First-principles data

Task: estimate the DFT-r2SCAN result for Al4Au9Ag2 in P-3m1, #164.
Answer: lightness in the CIE L*a*b* color space 90, CIE a* -3, CIELAB yellow-blue coordinate b* 10 and C*_ab 11

Task: estimate the DFT-r2SCAN result for Al4GaZn3Ba2 in P-4m2, #115.
Answer: lightness in the CIE L*a*b* color space 79, CIE a* 4, CIELAB yellow-blue coordinate b* -2 and C*_ab 5

Q: What does DFT-r2SCAN give for AgCuPtMg3Y3 in P-6, #174?
A: The lightness in the CIE L*a*b* color space is 82, the CIE a* is -2, the CIELAB yellow-blue coordinate b* is 6 and the C*_ab is 6.

Task: estimate the DFT-r2SCAN result for Sc3Mg2Pd in Cmmm.
Answer: lightness in the CIE L*a*b* color space 79, CIE a* -2, CIELAB yellow-blue coordinate b* 7 and C*_ab 7